Calculated properties

## beta-silicon nitride [P63/m], substitutional barium impurity at the silicon site (Ba_Si)
DD-RSH-CAM results
minimum Ba–N interatomic distance in charge state +1: 2.43 angstrom
Δr(Ba) from the lattice site, q = +1: 2.38 angstrom
minimum Ba–N interatomic distance in charge state 0: 2.43 angstrom
Δr(Ba) from the lattice site, q = 0: 2.33 angstrom

## silicon carbodiimide nitride [Aea2], substitutional barium impurity at the silicon site (Ba_Si)
r2SCAN meta-GGA results
minimum Ba–N interatomic distance in charge state 0: 2.61 angstrom
Δr(Ba) from the lattice site, q = 0: 1.70 angstrom
minimum Ba–N interatomic distance in charge state -1: 2.53 angstrom
Δr(Ba) from the lattice site, q = -1: 1.55 angstrom
minimum Ba–N interatomic distance in charge state -2: 2.52 angstrom
Δr(Ba) from the lattice site, q = -2: 1.35 angstrom

## InAl7N8 [Cm], substitutional barium impurity at the aluminum site (Ba_Al), an ordered alloy, on the 2a site with 4 N neighbours at a mean 1.91 Å
HSE06 hybrid DFT results
minimum Ba–N interatomic distance in charge state +2: 2.40 angstrom
Δr(Ba) from the lattice site, q = +2: 0.10 angstrom
minimum Ba–N interatomic distance in charge state 0: 2.41 angstrom
Δr(Ba) from the lattice site, q = 0: 0.16 angstrom
minimum Ba–N interatomic distance in charge state -1: 2.41 angstrom
Δr(Ba) from the lattice site, q = -1: 0.12 angstrom